Simulation summary

r2SCAN gives monoclinic As4 Ga4 In1 Sb1 (Cm) a length of lattice vector a of 13.72 Å, a b-axis length of 4.134 Å and a c-axis lattice parameter of 10.14 Å.

r2SCAN predicts that tetragonal Ag1 Bi2 Pd4 Y1 (P4/mmm) has a length of lattice vector a of 3.472 Å, a c-axis lattice parameter of 6.537 Å, a volumetric mass density of 10.96 g/cc, an avg. NN distance r_NN of 2.929 Å, a mean interatomic distance between yttrium and its 14 nearest neighbouring atoms of 3.120 Å and a mean interatomic distance between silver and its 14 nearest neighbouring atoms of 3.120 Å.

PBEsol predicts that a (10-10)-cut slab of Cu1 In1 (around 11 Å in thickness) has a length of lattice vector a of 4.476 Å, a b-axis length of 5.287 Å, an avg. NN distance r_NN of 2.594 Å and a thickness t measured between outermost atomic centres of 9.416 Å.

r2SCAN predicts that FrAuCl3 (I4/mmm) has a length of lattice vector a of 7.576 Å and a c-axis lattice parameter of 11.05 Å.

r2SCAN predicts that Sc substituting for Ti in HfTiZn2 (P4/mmm) (1 in 8) has a length of lattice vector a of 3.211 Å, a c-axis lattice parameter of 6.435 Å, an average distance from the dopant site to its 8 nearest neighbors of 2.748 Å and a volume change per atom of 1.116 %.

r2SCAN gives monoclinic Cu1 In1 Mg4 (C2/c) a length of lattice vector a of 7.991 Å, a b-axis length of 12.42 Å, a c-axis lattice parameter of 5.310 Å, a volumetric mass density of 3.684 g/cc, an avg. NN distance r_NN of 2.725 Å and a cell angle beta (conventional cell) of 109.4 °.

PBEsol gives a substitutional silver impurity at the mercury site in rhombohedral Br6 Hg2 Na1 Rb1 (R-3) (1 out of 8) a length of lattice vector a of 7.096 Å, a c-axis lattice parameter of 24.85 Å, an average distance from the dopant site to its 6 nearest neighbors of 2.737 Å and a volume change per atom of -0.542 %.

HSE06 predicts that a substitutional iron impurity at the magnesium site (site 2 of 3) in wadsleyite (magnesium orthosilicate) (1 out of 16) has a length of lattice vector a of 5.724 Å, a b-axis length of 11.43 Å, a c-axis lattice parameter of 8.255 Å, an average distance from the dopant site to its 6 nearest neighbors of 2.126 Å and a volume change per atom of 0.393 %.